Computed values

formula & space group & case & theory & remark & result \\
\hline
non-crystalline InGaZnO₄ & - & Zn atom (bonded to 3 O and 1 H; to 4 O without the defect; 1.75 Å from the defect) at interstitial H (charge -1; as H on metal; nearest metals Ga at 1.6 Å, Zn at 1.7 Å, In at 2.9 Å, Zn at 3.0 Å and Zn at 3.5 Å) & r2SCAN & not checked against measurements; a learned potential made the glass; usually not the lowest form at this charge; includes a lasting rearrangement of the glass; without the cell's charged background, about 0.2 eV higher per unit of positive charge; with the core hole its sign may differ & initial-state zinc 1s core-electron binding energy minus its mean value in the film without defects 0.42 eV; defect-induced initial-state shift in the Zn 1s binding energy of the same atom 0.64 eV \\
clean p(2×2)-reconstructed Si₀.₅Ge₀.₅(100) surface with asymmetric dimers & - & surface Si atom (bonded to 2 Si and Ge, and to O of the adsorbate; 0.7 Å below the adsorbate-free surface's top heavy atom) beside intact adsorbed MeOH, coverage 0.82 × 10¹⁴ cm⁻² & r²SCAN ΔSCF on r²SCAN+rVV10 geometries & one random arrangement of the alloy & silicon 2p3/2 ionisation energy referred to the adsorbate-free surface's vacuum level after calibration against a single measured line 105.03 eV; ΔBE(Si 2p3/2) vs. the substrate peak 0.82 eV; initial-state contribution to the Si 2p3/2 core-level shift relative to the substrate peak 0.66 eV; ΔBE_final(Si 2p3/2) vs. substrate peak 0.16 eV \\
the gas-phase dissociation CH2I⁺ → CHI + H⁺ & - & - & ωB97M-V//ωB97X-D3(BJ) & not checked against measurements; a ground state's spin is unsure & energy of dissociation at 0 K 9.51 eV \\
the gas-phase reaction GeH3I → GeH2 + HI & - & - & ωB97M(2)//PBE0-D3(BJ) & not checked against measurements; the saddle lies below the separated products & single-step enthalpy barrier at 298 K 212.1 kJ mol⁻¹ \\
the reaction C2H6* → 2 CH3* on Si-terminated TiSi(210) (axes b < c < a) & - & - & harmonic transition-state theory on RPBE//rev-vdW-DF2 & the reactant is unbound in this method, so this means little & log10 k_fwd (s⁻¹) at 200 °C -17.2; log10 k_fwd (s⁻¹) at 300 °C -12.1; log10 k_fwd (s⁻¹) at 400 °C -8.6 \\
gaseous Ru(OH)2F4 & - & - & PW6B95-D3(BJ)//ωB97X-D3(BJ) & the singlet is spin-contaminated, so the true gap may be twice this; spin-contaminated & E_S − E_T 10.8 kJ mol⁻¹ \\
bare Ru(0001) versus methylated amorphous SiO2 (a model of SiOCH), with 2.8 Si-CH3 and 1.4 OH per nm² & - & initial uptake of (2,4-dimethylpentadienyl)(ethylcyclopentadienyl)ruthenium after the inhibitor butylphosphonic acid (100 Pa; a full layer wherever it stays), precursor at 10 Pa & transition-state theory on rev-vdW-DF2//r²SCAN+rVV10 (no better than guessing on published processes) & this method missed its lab check on sticking probabilities; first steps on ideal surfaces, not a film's selectivity; one patch of a glass that a learned potential made; the slab may have a lower form; this approach missed its lab check on selectivity; uptake on Ru(0001) may be too low; uptake on SiOCH is rough & log10 of the Ru(0001)/SiOCH uptake rate ratio at 150 °C -67.7; log10 of the Ru(0001)/SiOCH uptake rate ratio at 250 °C -54.7 \\
Ru(101̄0) surface carrying 8.7 adsorbed oxygen atoms per nm², with no termination before adsorption & - & removal of one surface atom as RuO3(g), periodic surface cell, 0.92 nm² in area & rev-vdW-DF2//r²SCAN+rVV10 & not checked against measurements; an upper bound; r2SCAN+rVV10's magnetism here may be an artefact & energy cost of removal at the easiest site found, with any ligands abstracted from the surface 7.79 eV \\
Al₂La & Fd3̄m & native Al interstitial (Alᵢ) & RPBE + defect scattering theory & not checked against measurements; less reliable, as a host atom has left its site; another form may be the real one & residual resistivity per atomic percent in the dilute limit 17.5 μΩ cm per at.% \\
niobium trialuminide & I4/mmm & (103)-oriented surface, outer planes as cut: Al/Nb/Al/Al at depths of 0.0/0.6/1.2/1.7 Å, axes: 3.8 × 3.8 × 8.6 Å & r²SCAN+rVV10//rev-vdW-DF2 & not checked against measurements & workfunction 4.45 eV \\
dissociative attachment process e + CH₃CF₂ → F⁻ + CH₃CF in the gas phase & - & parent molecule: 1,1-difluoroethyl radical & CCSD(T)//ωB97X-D3(BJ) & not checked against measurements & reaction threshold energy from thermochemistry at 0 K 1.25 eV \\
amorphous ternary oxide containing gallium and zinc in a mole ratio of 1 to 2 & - & Ga atom (bonded to 4 O; 3.68 Å from the defect) at an O vacancy (charge +2; the missing O was bonded to 4 Zn; nearest metals Zn at 2.1 Å, Zn at 2.4 Å, Zn at 2.5 Å, Zn at 2.9 Å and Ga at 3.0 Å) & HSE06 on r²SCAN geometries & such values missed their lab check; a learned potential made the glass; includes a lasting rearrangement of the glass & C_Q(⁷¹Ga) 19.2 MHz \\
CCCHO on Mo(321) & - & - & rev-vdW-DF2 & - & net charge of the adsorbed species by Bader analysis -2.06 e; ΔWF on adsorption, 1.11 nm² per adsorbate 0.05 eV; ω_max of the adsorbate (harmonic) 3056 cm⁻¹ \\
gas-phase DEA channel ZrCl₄(py) + e⁻ → Cl⁻ + ZrCl₃(py) & - & py: pyridine & B2GP-PLYP-D3(BJ)//ωB97X-D3(BJ) & not checked against measurements & reaction threshold energy from thermochemistry at 0 K 1.24 eV \\
one Nb atom on free-standing monolayer 1T-PtS2 with one S vacancy in the upper face & - & - & rev-vdW-DF2 on r²SCAN+rVV10 geometries & not checked against measurements; assumes that the spin changes freely; a lower state that displaces an atom of the sheet isn't counted & ΔE‡ for passage through the sheet from the most stable site 1.87 eV \\
gas-phase dissociative ionization e⁻ + GeH3Me → GeH2Me⁺ + H + 2 e⁻ & - & - & PBE0-D3(BJ)//ωB97X-D3(BJ) & not checked against measurements & reaction threshold energy from thermochemistry at 0 K 10.78 eV \\